Q: What does PBE+D3(BJ) give for AlBNAs (P-6m2)?
A: The polycrystalline shear modulus in the Voigt-Reuss-Hill approximation is 46.06 GPa, the polycrystalline Young's modulus (Hill) is 116.1 GPa, the C11 is 400.7 GPa, the C12 is 144.6 GPa and the C13 is 5.15 GPa.

Q: What does PBE give for CsP2BiSe6 (P2_1)?
A: The V/N is 32 Å³ per atom.

Task: estimate the PBE result for Pb4Sn3Te7 (C2/m) (+3% uniaxial strain along [100]).
Answer: cell length a 20.63 Å, lattice parameter b 4.587 Å, cell length c 11.18 Å, ρ 7.021 g/cm^3, ⟨dNN⟩ 3.243 Å and shortest bond length from Te to its first coordination sphere 3.217 Å

Q: What does PBEsol give for rock-salt TiN (Fm-3m) (+1.5% biaxial strain in the (001) plane, other dimensions held) (remark: without LO-TO splitting)?
A: The maximum zone-center phonon frequency (no LO-TO splitting) is 533 cm^-1.